1. amorphous InGaZnO₄ with a low mass density of 4.75 g cm⁻³, In atom (bonded to 5 O at 2.05 to 2.24 Å), defect-free, melt-quenched sample 5: r2SCAN with semicore states (remark: such values missed their lab check, which had only other elements; a learned potential made the glass; the sign means little, as η is near 1) quadrupole coupling C_Q of ¹¹⁵In 249 MHz